Si(100)-(2×1) with one NH2 and one H coadsorbed on each dimer in a non-alternating arrangement along the row, Si atom (bonded to 4 Cl, and to N of the surface) of intact adsorbed SiCl4, adsorption density 0.85 nm⁻²
functional: r2SCAN on r2SCAN+rVV10 geometries
Si Bader charge (ground state): 2.89 e

monoclinic HfO2 (P21/c), In on Hf's site next to Lu on Hf's site, charge -1, spin 1/2, about C1 symmetry, nucleus: In with 7 O at 2.11 to 2.38 Å, part of the defect, 2.28 Å from the atom with the most spin
functional: HSE
remark: this charge is never the stable one
NQCC of ¹¹⁵In: 108 MHz
EFG asymmetry parameter η: 0.70
N↑ − N↓ in the atom's Voronoi cell: -0.004 electrons
s-orbital spin population in the atom's PAW sphere: -0.002 electrons
integrated p spin density inside the atomic PAW sphere: -0.004 electrons

gaseous TaF5(thf), name: pentafluoro(tetrahydrofuran)tantalum
functional: binary-encounter-Bethe (BEB) theory on G0W0 levels//ωB97X-D3(BJ)
remark: not checked against measurements
Maxwellian electron-impact ionization rate coefficient at T_e = 2 eV: 1.1e-16 m³/s
Maxwellian electron-impact ionization rate coefficient at T_e = 3 eV: 1.5e-15 m³/s
Maxwellian electron-impact ionization rate coefficient at T_e = 5 eV: 1.5e-14 m³/s
Maxwellian electron-impact ionization rate coefficient at T_e = 10 eV: 1.1e-13 m³/s

O1 Zn1, Cr on the Zn site, q = +2, 2 unpaired e⁻, directional avg., excl. free-carrier scattering
functional: r2SCAN + T-matrix and Boltzmann transport
remark: this method missed its lab check on dopants that give free carriers; the defect's scattering is probably a little low; leaves out scattering by the defect's spin or reorientation
concentration of defects at which the phonon thermal conductivity at 300 K falls by 10%: 3e+19 cm⁻³
concentration of defects at which the phonon thermal conductivity at 300 K falls by 50%: 4.3e+20 cm⁻³

β-Si3N4(0001) with 6.0 NH2 and 6.0 NH per nm², C atom (in a molecule with no bond to the surface; bonded to 3 H and N; one of 4 alike) of intact adsorbed Hf(NEtMe)4, coverage 0.67 per nm²
functional: r2SCAN ΔSCF on r2SCAN+rVV10 geometries
remark: not checked against measurements
C 1s core-level shift (CLS) vs. C bonded to 3 H and N in gas-phase TEMAH, averaged over 4 such atoms: -1.17 eV
initial state contribution to the C 1s XPS shift relative to C bonded to 3 H and N in Hf(NEtMe)4 vapour, mean of 4 such atoms: -0.26 eV
screening contribution to the C 1s CLS relative to gas-phase TEMAHf (C bonded to 3 H and N, averaged over 4 such atoms): -0.91 eV

polar orthorhombic (Pca21) ZrO2 with Sn on 6.25% of the cation sites, clamped to the polar phase's (001) plane at -2% biaxial strain, in its own lowest orientation, one quasi-random Zr30Sn2O64 cell
functional: r2SCAN+rVV10
remark: not checked against measurements
film energy relative to the polar orthorhombic phase (Pca2_1) film: -20.9 meV per formula unit

Sn interstitial in a-Si4O5N2, q = 0, mean over supercells
functional: HSE06 on r2SCAN geometries
remark: not checked against measurements; a learned potential made the glass; a lower path may be missing
E_m (10 Å, from lowest-energy site): 3.55 eV

gaseous Zr(allyl)Cl3, name: (allyl)trichlorozirconium
functional: binary-encounter-Bethe (BEB) theory on G0W0 levels//ωB97X-D3(BJ)
remark: not checked against measurements
σ_ion (total, electron impact, 10 eV): 0.121 Å²
σ_ion (total, electron impact, 12 eV): 0.585 Å²
σ_ion (total, electron impact, 15 eV): 3.57 Å²
σ_ion (total, electron impact, 20 eV): 8.93 Å²
σ_ion (total, electron impact, 30 eV): 16.1 Å²
σ_ion (total, electron impact, 50 eV): 21.5 Å²

antiparallel-oriented InS-on-ZrSe2 heterobilayer (GaSe-type InS), AbC-AccA, atomic planes listed from the bottom, A/B/C for anions, layers strained to share one in-plane unit cell
functional: LDA
remark: not checked against measurements
interlayer spacing d (between the facing atomic planes): 2.855 Å
potential step (top vacuum minus bottom vacuum): -14.8 mV
in-plane rigid-layer mode frequency: 16.0 cm^-1
wavenumber of the rigid-layer breathing mode: 32.8 cm^-1

the reaction CH3OH* → CH2OH* + H* on Mo(110) precovered with 3.6 PF3 per nm², 1.12 nm² cell
functional: r2SCAN+rVV10//rev-vdW-DF2
remark: the same calculation in rev-vdW-DF2 missed its lab check on clean surfaces' barriers; any barrier to entering the layer is left out
apparent activation energy relative to the gas-phase reactant: -0.47 eV

O at an interstitial site in amorphous In-Ga-Zn oxide (In:Ga:Zn = 2:1:2 at. ratio), site whose relaxed q = 0 state is a peroxy group, bonds in Å: first O to Ga 1.88 and In 2.24, second O to In 2.19 and 2.24
functional: DD-PBE0
remark: a learned potential made the glass; not checked against measurements, and a related check on crystals missed; a single hole may be bound too weakly; one site in one model; includes a lasting rearrangement of the glass; a lower form of another sort isn't counted
(0/−1) CTL below the CBM: 0.68 eV
(−1/−2) CTL below the CBM: 1.67 eV
(0/−1) CTL above the VBM: 2.42 eV
(−1/−2) CTL above the VBM: 1.43 eV

hydroxylated α-Al2O3(0001) slab carrying 15.3 bridging OH groups per square nanometre, reaction O-H* + SnMe4 → O-SnMe3* + CH4 (first ligand exchange), 1.37 nm² supercell
functional: r2SCAN+rVV10
remark: not checked against measurements
adsorption energy prior to reaction (negative values indicate binding): -0.52 eV
E(separated products) − E(separated reactants): -0.97 eV
ΔE_rxn (separated reactants → separated products, best site found): -1.03 eV
energy change on going from infinitely separated reactants to surface-bound products, before any desorb: -1.17 eV
desorption energy of the gas-phase product: 0.20 eV